{"formula": "InGaZnO4 quenched into the amorphous state at 3 K ps⁻¹", "case": "O atom (bonded to 1 In and 2 Ga; to 2 In and 2 Ga without the defect; 3.16 Å from the defect) at an O vacancy holding two H (charge 0; as two H on metals; the missing O was bonded to 3 Ga; nearest metals Ga at 1.6 Å, Ga at 2.1 Å, Ga at 2.8 Å, Ga at 2.9 Å and Zn at 3.3 Å)", "xc": "r2SCAN", "remark": "not checked against measurements; a learned potential made the glass; includes a lasting rearrangement of the glass; with the core hole its sign may differ", "initial-state chemical shift of the O 1s binding energy from its mean in the defect-free film [eV]": 0.40, "initial-state O 1s core-level shift (CLS) from the same atom's binding energy in the pristine structure [eV]": -0.32}